{"formula": "Li5PS4Cl2", "sg": "Amm2", "xc": "LDA", "direction-averaged hole mass m_h (harmonic mean) [m0]": 1.349}
{"formula": "ilmenite-type MgGeO3", "sg": "R-3", "case": "uniaxial strain ε = +1% along [0001]", "xc": "r2SCAN+rVV10", "direction-averaged hole mass m_h (harmonic mean) [m0]": 1.759}
{"formula": "ScC3O6H3", "sg": "R3m", "xc": "SCAN", "remark": "doubtful", "direction-averaged hole mass m_h (harmonic mean) [m0]": 1.496}
{"formula": "Zn2MoO4", "sg": "C2/c", "xc": "r²SCAN", "direction-averaged hole mass m_h (harmonic mean) [m0]": 0.370}
{"formula": "C13H16Ru", "sg": "P212121", "xc": "HISS", "remark": "doubtful", "direction-averaged hole mass m_h (harmonic mean) [m0]": 8.851}
{"formula": "P", "sg": "R-3m", "expt.": "P (black phosphorus, Cmce): hole mass 0.427 m_e (single crystal, cyclotron mass, field perpendicular to ab plane, 1.3-3.2 meV, cyclotron resonance)", "xc": "rev-vdW-DF2", "direction-averaged hole mass m_h (harmonic mean) [m0]": 1.634}
{"formula": "Pb2Sc2O5", "sg": "P4/mmm", "xc": "r²SCAN", "direction-averaged hole mass m_h (harmonic mean) [m0]": 0.677}
{"formula": "Ca3MgMo4O16", "sg": "C2", "xc": "PBEsol", "direction-averaged hole mass m_h (harmonic mean) [m0]": 3.015}